First-principles data

r2SCAN + SOC run on YCuOS (P4/nmm, #129), holes in the valence band finished: peak τ-scaled power factor σS²/τ at 300 K = 13 ×10¹⁰ W/(m K² s), peak τ-scaled power factor σS²/τ at 600 K = 27 ×10¹⁰ W/(m K² s), peak τ-scaled power factor σS²/τ at 900 K = 38 ×10¹⁰ W/(m K² s)
r²SCAN run on mercury tungstate (C2/c, #15), at 300 K finished: lattice heat conductivity = 3.0 W m⁻¹ K⁻¹, isotopically pure lattice thermal conductivity = 3.0 W m⁻¹ K⁻¹, κph with boundary scattering for 100 nm grains = 2.3 W m⁻¹ K⁻¹, lattice component of thermal diffusivity = 1.3 mm²/s, isochoric volumetric heat capacity = 2.31 MJ/(m³ K), mode-heat-capacity-weighted average anharmonic linewidth as a percentage of frequency = 2.1